- intermetallic NiAl (Pm3̄m), step along [010] on the Al-ended (100) surface, stepped (301) surface, 8.6 Å terraces separated by unreconstructed monolayer-high steps, edge termination favored by PBEsol at the middle of the chemical potential range, least coordinated site Al with 8 neighbors, 0.5 Al atoms per period short of the bulk-plus-terrace count: r²SCAN+rVV10 on rescaled PBEsol geometries (remark: this method missed its lab check; not converged with the slab's thickness or the k-mesh) ledge energy per edge period with μ at the mean of its pure-element bounds 70 meV, step formation energy β per unit length (chemical potentials halfway between the elemental limits) 24.7 meV/Å, nickel-rich step-edge formation energy per repeat (μ_Ni at its pure-element value) -274 meV, aluminum-rich step-edge formation energy per repeat (μ_Al at its pure-element value) 415 meV
- Rh (Fm3̄m), open step along [11-2] on the (111) surface, unreconstructed, monatomic step, from vicinal (465), terrace width 13.3 Å: PBEsol (remark: the same calculation in r2SCAN+rVV10 missed its lab check) ledge formation energy per edge repeat unit 1084 meV, step energy per unit length 234.4 meV/Å
- CoSi2, A step (close-packed, with a square microfacet) on the (111) surface, fluorite structure, unreconstructed, terrace ending in a whole Si-Co-Si layer, one layer high, from the vicinal (335) surface with terraces 11.9 Å wide, lowest-energy edge termination in PBEsol at midway chemical potentials, whose least coordinated atom is Si with 5 neighbours, with 1 more Si atom per period than the crystal and its terraces would have: RPBE on rescaled PBEsol geometries (remark: the same calculation in r2SCAN+rVV10 missed its lab check) ledge energy per edge period with μ at the mean of its pure-element bounds 807 meV, step formation energy β per unit length (chemical potentials halfway between the elemental limits) 211.8 meV/Å, cobalt-rich step-edge formation energy per repeat (μ_Co at its pure-element value) 1125 meV, silicon-rich step-edge formation energy per repeat (μ_Si at its pure-element value) 489 meV
- Ru (P63/mmc), step along [0001] on the (10-10) surface, unreconstructed, terrace ending in a close pair of planes, one layer high, from the vicinal (4-1-30) surface with terraces 9.4 Å wide, lowest-energy edge termination in PBEsol, whose least coordinated atom is Ru with 7 neighbours: PBEsol (remark: the same calculation in r2SCAN+rVV10 missed its lab check) ledge formation energy per edge repeat unit 1089 meV, step energy per unit length 257.1 meV/Å
- Cu (Fm3̄m), step along [011] on the (100) surface, unreconstructed, monatomic step, from vicinal (11 1̄ 1), terrace width 13.9 Å: PBEsol (remark: the same calculation in r2SCAN+rVV10 missed its lab check) ledge formation energy per edge repeat unit 161 meV, step energy per unit length 63.8 meV/Å
- tungsten silicide WSi₂, step along [1-10] on the (110) surface, C11b structure, unreconstructed, one layer high, from the vicinal (2 2 -1) surface with terraces 15.6 Å wide, second lowest-energy edge termination in PBEsol at midway chemical potentials, whose least coordinated atom is Si with 5 neighbours, stoichiometric: RPBE on rescaled PBEsol geometries (remark: the same calculation in r2SCAN+rVV10 missed its lab check; the unreconstructed terrace may be unstable against steps) ledge formation energy per edge repeat unit 413 meV, step energy per unit length 90.0 meV/Å
- titanium nitride TiN (Fm3̄m), B step (close-packed, with a triangular microfacet) on the N-ended (111) surface, unreconstructed monolayer-high step on vicinal (221) with 8.6 Å wide terraces, second most favorable edge termination in PBEsol at the midpoint of the chemical potential range, 2-fold N as its least coordinated atom, 0.33 extra N atoms per step repeat over bulk plus terraces: PBEsol (remark: the same calculation in r2SCAN+rVV10 missed its lab check; may include a rearrangement that the flat terrace's cell can't make; the unreconstructed terrace may be unstable against steps) ledge energy per edge period with μ at the mean of its pure-element bounds 2262 meV, step formation energy β per unit length (chemical potentials halfway between the elemental limits) 759.7 meV/Å, titanium-rich step-edge formation energy per repeat (μ_Ti at its pure-element value) 2910 meV, nitrogen-rich step-edge formation energy per repeat (μ_N at its pure-element value) 1614 meV
- nickel silicide NiSi₂, A step (close-packed, with a square microfacet) on the (111) surface, fluorite-type, no reconstruction, one-trilayer-high step from the (223) vicinal surface, 15.4 Å wide terraces with full Si-Ni-Si termination, edge termination ranked third in stability by PBEsol at the midpoint of the chemical potential range, minimum coordination number 4 (on Ni), Si-deficient by 1 atom per period with respect to the crystal and its terraces: RPBE on rescaled PBEsol geometries (remark: the same calculation in r2SCAN+rVV10 missed its lab check) ledge energy per edge period with μ at the mean of its pure-element bounds 720 meV, step formation energy β per unit length (chemical potentials halfway between the elemental limits) 185.9 meV/Å, nickel-rich step-edge formation energy per repeat (μ_Ni at its pure-element value) 486 meV, silicon-rich step-edge formation energy per repeat (μ_Si at its pure-element value) 954 meV
- Al (Fm-3m), step along [011] on the (100) surface, unreconstructed, one layer high, from the vicinal (7 -1 1) surface with terraces 9.9 Å wide: r²SCAN+rVV10 on rescaled PBEsol geometries (remark: this method missed its lab check; not converged with the slab's thickness or the k-mesh) ledge formation energy per edge repeat unit 135 meV, step energy per unit length 47.9 meV/Å
- RuAl (Pm-3m), step along [011] on the Al-ended (100) surface, unreconstructed, one layer high, from the vicinal (5 -1 1) surface with terraces 10.5 Å wide, third lowest-energy edge termination in PBEsol at midway chemical potentials, whose least coordinated atom is Al with 7 neighbours, with 1 fewer Al atom per period than the crystal and its terraces would have: r²SCAN+rVV10 on rescaled PBEsol geometries (remark: this method missed its lab check; run without spin, though a magnetic state lies lower) ledge energy per edge period with μ at the mean of its pure-element bounds 2380 meV, step formation energy β per unit length (chemical potentials halfway between the elemental limits) 564.5 meV/Å, ruthenium-rich step-edge formation energy per repeat (μ_Ru at its pure-element value) 1679 meV, aluminum-rich step-edge formation energy per repeat (μ_Al at its pure-element value) 3080 meV
- Mo (Im3̄m), step along [001] on the (110) surface, unreconstructed, monatomic step, from vicinal (310), terrace width 4.4 Å: PBEsol (remark: the same calculation in r2SCAN+rVV10 missed its lab check) ledge formation energy per edge repeat unit 648 meV, step energy per unit length 207.3 meV/Å
- W (Im-3m), step along [001] on the (110) surface, unreconstructed, one layer high, from the vicinal (750) surface with terraces 13.4 Å wide: LDA on rescaled PBEsol geometries (remark: the same calculation in r2SCAN+rVV10 missed its lab check) ledge formation energy per edge repeat unit 936 meV, step energy per unit length 297.8 meV/Å